Computed values

## diamond cubic Si, (110) slab, H-terminated 9.6 Å slab
DFT (PBEsol) results
EA: 3.73 eV

## Zr2TiN3 (P-3m1)
BLYP results
density of states within about 0.4 eV of the Fermi energy: 0.357 states/eV per atom